Compound, Space group, System, Functional, Remark, Result
TiCoP (010), Pnma, film 7.0 angstroms in thickness, MS1, -, density of states within about 0.2 eV of the Fermi level 0.790 states/eV per atom
Hf₂Ni₄ZnIn, -, "(10-10)-oriented film, ≈7 Å thick, Ni → Co substitution at the outermost Ni sites", r2SCAN, -, density of states within about 0.2 eV of the Fermi level 0.666 states/eV per atom
BaIrO₃ (11-20), P6₃mc, film 11.4 angstroms in thickness, HISS, -, density of states within about 0.2 eV of the Fermi level 0.163 states/eV per atom
Y3Rh2Ag, P4/mmm, -, TM, -, density of states within about 0.2 eV of the Fermi level 0.627 states/eV per atom
PdAuBi₄ (010), P2₁/c, film 3.4 angstroms in thickness, r2SCAN+SOC, -, density of states within about 0.2 eV of the Fermi level 0.594 states/eV per atom
TmZnSn₂ (100), P4/nmm, film 4.4 angstroms in thickness, PBEsol, -, density of states within about 0.2 eV of the Fermi level 2.619 states/eV per atom; spin polarisation near the Fermi level -74.23 %; largest spin moment on one atom 1.248 μB
Zr₃C, -, "(11-20)-oriented film, ≈8 Å thick, Zr → Ta substitution at the outermost Zr sites", LDA, -, density of states within about 0.2 eV of the Fermi level 1.153 states/eV per atom
Sc₆Te₃SeS₂ (010), C2/m, film 11.6 angstroms in thickness, r2SCAN, -, density of states within about 0.2 eV of the Fermi level 0.545 states/eV per atom
FeCoPdNi, P4mm, -, r2SCAN, -, density of states within about 0.2 eV of the Fermi level 0.750 states/eV per atom; mean Fermi velocity 3.766 10⁵ m/s; spin polarisation near the Fermi level -61.71 %; largest spin moment on one atom 3.021 μB
HfTiSi, Pnma, "(010) surface, 7.3 Å film", HSE06, -, density of states within about 0.2 eV of the Fermi level 0.712 states/eV per atom
NbMo₂ (10-10), P-3m1, film 3.9 angstroms in thickness, r2SCAN, doubtful, density of states within about 0.2 eV of the Fermi level 0.856 states/eV per atom
NbTi2C3, P-3m1, "(10-10) surface, 5.3 Å film", rev-vdW-DF2, -, density of states within about 0.2 eV of the Fermi level 0.338 states/eV per atom
TiHfCN, P4/mmm, -, optB88-vdW, -, density of states within about 0.2 eV of the Fermi level 0.296 states/eV per atom; mean Fermi velocity 6.640 10⁵ m/s
Ag₅SnSe₆ (010), C2/m, film 17.3 angstroms in thickness, r2SCAN, -, density of states within about 0.2 eV of the Fermi level 0.497 states/eV per atom
V₂WRh, P4/mmm, -, LDA, -, density of states within about 0.2 eV of the Fermi level 1.070 states/eV per atom
ScPtSn (10-10), P6₃mc, film 7.8 angstroms in thickness, MGGAC, -, density of states within about 0.2 eV of the Fermi level 0.681 states/eV per atom
TaMoSi (010), Ima2, film 9.0 angstroms in thickness, vdW-DF-cx, -, density of states within about 0.2 eV of the Fermi level 0.954 states/eV per atom
CoAl3, P63/mmc, -, rVV10, -, density of states within about 0.2 eV of the Fermi level 0.202 states/eV per atom
CrMnIrSi (110), F-43m, film 6.2 angstroms in thickness, r2SCAN, -, density of states within about 0.2 eV of the Fermi level 0.561 states/eV per atom; spin polarisation near the Fermi level 51.40 %; largest spin moment on one atom 3.819 μB
Rh₂AgGa₂ (100), P4/mbm, film 14.2 angstroms in thickness, LDA, -, density of states within about 0.2 eV of the Fermi level 0.428 states/eV per atom
Au₈AgZn₆, -, "(0001)-oriented film, about 11 Å thick, orientation given in the ordered crystal's axes, with nickel in place of the outermost gold", HSE06, -, density of states within about 0.2 eV of the Fermi level 0.311 states/eV per atom
SnCoGe (110), F-43m, film 10.4 angstroms in thickness, HSE06, doubtful, density of states within about 0.2 eV of the Fermi level 0.406 states/eV per atom
rutile-type CrO₂ (100), -, film 6.6 angstroms in thickness, r2SCAN, -, density of states within about 0.2 eV of the Fermi level 0.384 states/eV per atom; spin polarisation near the Fermi level 100 %; largest spin moment on one atom 2.485 μB
TiNiGe₂, P4/nmm, -, HISS, -, density of states within about 0.2 eV of the Fermi level 0.464 states/eV per atom